DFT results

formula	symmetry	functional	result
orthorhombic Ti-Cu-Ga-Al compound Ti4CuGa7Al4 (111)	Immm, No. 71	DFT-r2SCAN	surface energy per unit area 1.07 J/m2
Ti7O3	P63	DFT-PBEsol	magnetization M 0.00 μ_B/atom